DFT results

## IrIn20Sb19 in I-4
r2SCAN+rVV10 results
calculated band gap: 0.71 eV

## Zn6As3Br2Cl in I212121, Li on Zn's site
derived from HSE06, and from the study of a defect (r2SCAN+rVV10, against HSE06's band edges, with one trapped carrier's self-interaction removed) results
distance of the dopant's acceptor level from the nearer band edge: 0.99 eV

## monoclinic MgY2SiO6 in P21/c, #14
r2SCAN results
volume: 10.3 Å³ per atom

## orthorhombic AlAu4Pd5(0 1 0) surface in Cmmm, #65
PBEsol results
work function: 5.39 eV

## rhombohedral Hf3CaO7 in R-3m, #166
r2SCAN results
density: 8.98 g/cm³
energy above competing phases: 135 meV/atom
cohesive energy: 7.33 eV/atom

## Zr9Sn2C6Sb2 in P2/m
r2SCAN results
density: 7.11 g/cm³
energy above competing phases: 40 meV/atom
cohesive energy: 6.58 eV/atom
states at Fermi level: 0.31 per eV per atom

## hexagonal TcBaO3 in P63/mmc, #194
r2SCAN results
energy of formation: -2.42 eV per atom

## Nb2WB2 in P4/mbm
r2SCAN results
density: 10.60 g/cm³
cohesive energy: 7.33 eV/atom
states at Fermi level: 0.249 per eV per atom

## cubic GaRu2Ge in Fm-3m, #225
r2SCAN results
density: 10.61 g/cm³
energy above competing phases: 1 meV/atom
cohesive energy: 5.13 eV/atom
states at Fermi level: 0.48 per eV per atom

## hexagonal AlBe2CN in P63cm, #185
r2SCAN results
energy of formation: -0.71 eV per atom

## CsAlTe2 in C2/c
HSE06 results
calculated least direct gap: 3.09 eV
calculated band gap with spin-orbit coupling: 2.76 eV

## tetragonal YCa2NaO4 in I41/amd, #141
r2SCAN results
density: 3.88 g/cm³
energy above competing phases: 9 meV/atom
cohesive energy: 5.72 eV/atom

## rhombohedral MgAg6F12 in R-3, #148
r2SCAN results
largest atomic moment: 0.42 μB
magnetisation: 0.17 T
size of the spin polarisation at Fermi level: 100 %
lead of parallel spins over the best other order: 5 meV per magnetic atom

## Li2GdSiN3 in C2/m, (001) surface
r2SCAN+rVV10 results
surface energy: 1.11 J/m²

## rhombohedral Lu5Na3Rb2O10 in R-3m, #166
HSE06 results
calculated least direct gap: 5.25 eV
calculated band gap with spin-orbit coupling: 5.21 eV

## rhombohedral Co7Ge2Si16 in R-3m, #166
r2SCAN results
energy of formation: -0.30 eV per atom